Simulation summary

When a surface Al atom (bonded to 6 O; 3.6 Å below the adsorbate-free surface's top heavy atom) beside reacted F2 (split into 2 × F (on Al)) on amorphous Al2O3 with 7.2 OH per nm² (coverage 0.90 per nm²) is calculated with PBEsol ΔSCF on r²SCAN+rVV10 geometries (remark: its lab check passed, but had no case like this; one small patch, and a learned potential made the glass; the surface is metastable, as it has a lower form; its calibration, in a metal, may not carry over; other products may be lower), the Al 2p3/2 binding energy (referenced to the vacuum level of the adsorbate-free surface, calibrated to one measured line) is 79.23 eV. When a surface Al atom (bonded to 3 N, and to O of the adsorbate; level with the adsorbate-free surface's top heavy atom; Al-N 1.84 to 1.89 Å, Al-adsorbate O 1.83 Å) beside reacted acetic acid (split into C2H3O2 (on Al) and H (on N)) on clean (10-10) surface of AlN (adsorbed at an areal density of 1.08/nm²) is calculated with PBEsol ΔSCF on r²SCAN+rVV10 geometries (remark: its lab check passed, but had no case like this; its calibration, in a metal, may not carry over; other products may be lower), the Al 2p3/2 binding energy (referenced to the vacuum level of the adsorbate-free surface, calibrated to one measured line) is 78.50 eV. When a surface Al atom (bonded to 6 Ni and 2 Al, and to F of the adsorbate; 0.2 Å above the adsorbate-free surface's top heavy atom; one of 2 alike) beside intact adsorbed TiF4 on clean (110) surface of NiAl (adsorbed at an areal density of 1.08/nm²) is calculated with PBEsol ΔSCF on r²SCAN+rVV10 geometries (remark: its lab check passed, but had no case like this; its calibration, in a metal, may not carry over), the Al 2p3/2 core-level binding energy (CLBE, Fermi-level reference, aligned to one measured peak) is 73.00 eV. When an Al atom (bonded to O and 2 C, and to 2 Mo of the surface) of intact adsorbed AlMe2(OiPr) on bare Mo(110) (coverage 0.89 per nm²) is calculated with r²SCAN ΔSCF on r²SCAN+rVV10 geometries (remark: its lab check passed, but had no case like this; its calibration, in a metal, may not carry over; at best metastable, as a reacted form is lower), the Al 2p3/2 core-level binding energy (CLBE, Fermi-level reference, aligned to one measured peak) is 72.73 eV. We ran RPBE ΔSCF on r²SCAN+rVV10 geometries on a surface Al atom (bonded to 6 Ru and 4 Al, and to C of the adsorbate; level with the adsorbate-free surface's top heavy atom) beside reacted Pt(MeCp)Me3 (split into C8H12Pt (on Al and Ru), CH3 (on Al and Ru) and H (on Ru)) on bare RuAl(110) (coverage 1.00 per nm²) (remark: its lab check passed, but had no case like this; its calibration, in a metal, may not carry over; other products may be lower) and found that its Al 2p3/2 core-level binding energy (CLBE, Fermi-level reference, aligned to one measured peak) is 72.28 eV. When a surface Al atom (bonded to 9 Al, and to O of the adsorbate; 0.1 Å above the adsorbate-free surface's top heavy atom; one of 3 alike) beside reacted O3 (split into 3 × O (on Al)) on bare Al(111) slab (adsorbed at an areal density of 0.91/nm²) is calculated with RPBE ΔSCF on r²SCAN+rVV10 geometries (remark: its lab check passed, but had no case like this; other products may be lower), the Al 2p3/2 core-level binding energy (CLBE, Fermi-level reference, aligned to one measured peak) is 73.13 eV and the ΔEB(Al 2p3/2) relative to the substrate line is 0.49 eV. We ran PBEsol ΔSCF on r²SCAN+rVV10 geometries on an Al atom (in C3H9AlN; bonded to N, and to 3 Ir of the surface) of reacted AlH3(NMe3) (split into C3H9AlN (on Ir) and 3 × H (on Ir)) on bare Ir(111) (coverage 0.98 per nm²) (remark: its lab check passed, but had no case like this; its calibration, in a metal, may not carry over; other products may be lower) and found that its Al 2p3/2 core-level binding energy (CLBE, Fermi-level reference, aligned to one measured peak) is 73.52 eV. When an Al atom (in C5H14AlO; bonded to O and 2 C, and to O of the surface) of reacted AlMe2(OiPr) (turned into C5H14AlO (with H from the slab, on O)) on TiN(111), with a full layer of O in the places of the next N, and H on one O in three (coverage 1.08 per nm²) is calculated with PBEsol ΔSCF on r²SCAN+rVV10 geometries (remark: its lab check passed, but had no case like this; an idealized termination; its calibration, in a metal, may not carry over; other products may be lower; the hole is probably overscreened in this small cell), the Al 2p3/2 core-level binding energy (CLBE, Fermi-level reference, aligned to one measured peak) is 73.91 eV. When an Al atom (bonded to O and 2 C, and to N of the surface) of intact adsorbed AlMe2(OiPr) on Si3N4 (amorphous, 4.3 NH2 + 4.3 NH per nm²) (adsorbed at an areal density of 0.86/nm²) is calculated with r²SCAN ΔSCF on r²SCAN+rVV10 geometries (remark: its lab check passed, but had no case like this; one small patch, and a learned potential made the glass; the surface is metastable, as it has a lower form; its calibration, in a metal, may not carry over), the Al 2p3/2 binding energy (referenced to the vacuum level of the adsorbate-free surface, calibrated to one measured line) is 76.85 eV.